DFT results

With HSE06, we obtain for monoclinic BaSrYTaO6 (Pc, no. 7) a calculated band gap of 5.32 eV. Calculations on RbBS2 (R-3c) with r2SCAN yield a shear modulus of 6 GPa and an E of 15 GPa. With r2SCAN, we obtain for orthorhombic TiTa2Co2CuInSn2 (Imm2, no. 44) a density ρ of 9.94 g cm⁻³, a decomposition energy ΔEd (compound minus competing phases) of 65 meV/atom and a cohesive energy Ec of 4.94 eV per atom. With r2SCAN+rVV10, we obtain for the (213) tetragonal K2SeCl4 surface (I4/mmm, no. 139) a γ_surf of 0.20 J/m2. Calculations on a neutral Cu vacancy in RbNaCuP (Pmmn) with r2SCAN yield a net magnetic moment of the vacancy supercell relative to the pristine supercell of 1 μ_B. Calculations on rhombohedral ScSbO3 (R3m, no. 160) with r2SCAN yield a density ρ of 4.82 g cm⁻³, a decomposition energy ΔEd (compound minus competing phases) of 67 meV/atom and a cohesive energy Ec of 5.58 eV per atom. With r2SCAN, we obtain for the (0001) rhombohedral GaAl12 surface (R-3m, no. 166) a r²SCAN adsorption energy of F of -1.34 eV. Calculations on Sc2WO6 (P321) with r2SCAN yield a shear modulus of 74 GPa and an E of 195 GPa.